At the the mean of r2SCAN and BEEF-vdW level, O* on the Mo monolayer of Mo/Ru/W(110) with -4.5% applied strain (remark: the structure didn't stay intact) shows an O chemisorption energy at 1/4 ML of -5.21 eV, a ΔE_ads(O, 1/4 → 1/2 ML) of -3.91 eV, a differential O chemisorption energy (1/2 → 1 ML) of -2.93 eV and an energy of surface–subsurface layer interchange in the presence of chemisorbed O of 0.34 eV atom⁻¹. According to the mean of r2SCAN and BEEF-vdW, an oxygen adlayer on Zr(0001) has an O chemisorption energy at 1/4 ML of -6.03 eV, a ΔE_ads(O, 1/4 → 1/2 ML) of -5.86 eV, a differential O chemisorption energy (1/2 → 1 ML) of -5.22 eV, a Φ(1/4 ML) − Φ(clean) of -0.17 eV, a frequency of the oxygen vibration normal to the surface at 1/4 ML coverage of 422 1/cm and an energy of surface–subsurface layer interchange in the presence of chemisorbed O of 0.00 eV atom⁻¹. According to PET-MAD (a learned potential, unrelaxed), Sb substituting for Ge in the amorphous Ti0.50(Si,Ge)0.50 contact film on Si0.5Ge0.5 (site 8 with 3 Ti, 1 Ge and 1 Si neighbors, wide sample 6) has a bulk-to-site segregation energy of -0.527 eV. At the OrbMol (a learned potential, on PBE0 structures) level, CFI insertion into H3Si-OH shows a binding energy (BE) of the intermediate complex of 10.51 kJ/mol and an insertion barrier relative to separated reactants of 13.52 kJ/mol. At the LDA (SIESTA, unrelaxed, minimal basis) level, a Σ17(530) grain boundary in Mo with O in hole 1 shows a RA product of 0.5852 fΩ m². At the r2SCAN (our DFT code, on a learned potential's structure) level, the Mo Σ19(116) grain boundary shows a RA product of 0.8196 fΩ m². At the PET-MAD (a learned potential, unrelaxed) level, sample 2 of silicon contacted by amorphous Pt0.50Si0.50 with the Si atom at site 1 of plane 1 (adjacent to 2 Pt and 2 Si) replaced by P shows a bulk-to-site segregation energy of -0.383 eV. According to kinetic Monte Carlo on BEEF-vdW (Quantum ESPRESSO), O/Re(0001) (300 L O2 at 600 K) has an oxygen surface coverage of 0.75 ML. At the PET-MAD (a learned potential) level, Cu Σ3(111) GB + V_Cu (loose site) + O_Cu (tight site) in a 3× cell shows a grain boundary segregation energy per defect of -0.143 eV and a grain boundary excess volume of 1.44 Å. According to r2SCAN (VASP, relaxed), Se substituting for Ge in the amorphous layer at the Ti0.50(Si,Ge)0.50/Si0.5Ge0.5 interface (site 19, coordinated by 7 Ti and 1 Si, wide sample 4) has a bulk-to-site segregation energy of -2.48 eV, a change in electron barrier height (ΔΦB,n) of -0.00984 eV and a ΔV (doped − undoped) of -3.07 Å^3. At the r2SCAN (VASP, relaxed) level, interfacial O hopping in -1.5%-strained Si(111)/SiO2 (model E, charge state +1, path Si⁰-Si¹⁺-O, entry 21: r(Si-Si) = 2.38 Å, θ(Si-O-Si) = 127°) shows a total-energy change for the migration step of 5.32 eV and a migration energy barrier of 5.32 eV. According to PET-MAD (a learned potential), the Σ13(320) boundary of Mo with S segregated to both interstitial position 2 and the compact substitutional site has a grain boundary segregation energy per defect of -2.55 eV, a grain-boundary energy γGB of -0.59 J m⁻² and a grain boundary excess volume of 0.676 Å. At the r2SCAN (VASP, relaxed) level, the As-for-Si substitution at plane 4, site 1 (4-fold coordinated by Si) in a-Ti0.50Si0.50-on-Si contact sample 3 shows a bulk-to-site segregation energy of -0.0304 eV, a change in electron barrier height (ΔΦB,n) of -0.303 eV and a ΔV (doped − undoped) of 5.42 Å^3. At the r2SCAN level, Al for Si in plane 1 (site 5, with 1 Ti and 4 Si as neighbours) at a contact of amorphous Ti0.50Si0.50 on Si, wide sample 6 shows a ΔV (doped − undoped) of 7.85 Å^3, a post-dopant-removal residual energy of 0.0012 eV and an abs(ΔV) remaining after removal of the dopant of 0.22 Å^3. At the MP2 (PySCF) level, CF2 leaving F(HO)(H3C)Si-CF3 shows an activation barrier of 1.356 eV and a ΔE_rxn of 0.608 eV. At the the mean of r2SCAN and BEEF-vdW level, O* on the Re monolayer of Re/Ir/Pd(111) with -3.5% applied strain (remark: may be unconverged) shows a Φ(1/4 ML) − Φ(clean) of 0.04 eV.